H at an interstitial site in amorphous Sn-Zn oxide (Sn:Zn = 2:1 at. ratio) / DFT (r2SCAN) (remark: a learned potential made the glass; not checked against measurements) / site-to-site standard deviation of the minimum single-hop proton migration barrier to another O, q = +1: 0.16 eV